With HSE06 on r²SCAN geometries, we obtain for an O atom (bonded to 2 In and 1 Zn; to 2 In and 1 Ga without the defect; 1.48 Å from the defect) at interstitial H (charge +1; as a hydroxyl; nearest metals Ga at 2.3 Å, Zn at 2.6 Å, In at 2.8 Å, In at 2.9 Å and In at 3.0 Å) in InGaZnO4 with an amorphous structure (remark: such values missed their lab check; a learned potential made the glass; includes a lasting rearrangement of the glass) a ¹⁷O NMR quadrupolar coupling parameter C_Q of 4.29 MHz.